Calculated properties

| Formula | Symmetry | Theory | Result |
|---|---|---|---|
| Tl2PtI4 | P4/mmm, tetragonal | DFT (r2SCAN) | E_f -0.51 eV atom⁻¹ |
| Si5TeO12 | C2, monoclinic | DFT (r2SCAN) | theoretical density 3.03 g cm⁻³; energy relative to competing phases 88 meV/atom; E_coh per atom 5.92 eV atom⁻¹ |
| OH2Br2Cl | P1 | optB86b-vdW | net magnetization 0.00 μB/atom |
| CsRu2O5(OH) | Cc, monoclinic | DFT (r2SCAN) | theoretical density 5.31 g cm⁻³; energy relative to competing phases -14 meV/atom; E_coh per atom 4.52 eV atom⁻¹ |
| Sr2Bi2Ni3O12 | P312 | DFT (r2SCAN) | net magnetization 0.00 μB/atom |
| Fe2OCl4 | P-1, triclinic | r²SCAN+U+rVV10 | theoretical density 2.60 g cm⁻³ |
| Rb2NaCeI6 | Fm-3m, cubic | r²SCAN+U | theoretical density 3.80 g cm⁻³; energy relative to competing phases 58 meV/atom |
| W4Ga | R-3m | DFT (r2SCAN) | theoretical density 17.11 g cm⁻³; energy relative to competing phases 130 meV/atom; E_coh per atom 6.83 eV atom⁻¹; N(EF) 0.43 per eV per atom |